Sr2IrN2 in I4/mmm, neutral vacant N site (Va(N)), supercell size: 25 atoms by r2SCAN+SOC => electronic density of states near the Fermi level (within about 0.4 eV) 0.638 states/eV per atom
In4AlPSb4 in R3m, neutral Sb vacancy (site 3 of 4), 30-atom cell by r2SCAN+rVV10 => electronic density of states near the Fermi level (within about 0.4 eV) 0.126 states/eV per atom